Simulation summary

r²SCAN run on Ac2BiTe (space group Pmmn) finished: square root of the Fermi-surface average of v_F² = 6.91 10⁵ m/s, ωp (E ∥ a) = 3.47 eV, b-axis plasma energy ħω_p = 3.98 eV, plasma energy along the c direction = 3.38 eV
r²SCAN run on V-Mo-Os compound V2MoOs (space group Fm-3m, no. 225) finished: square root of the Fermi-surface average of v_F² = 4.61 10⁵ m/s, ωp (E ∥ a) = 3.83 eV, b-axis plasma energy ħω_p = 3.83 eV, plasma energy along the c direction = 3.83 eV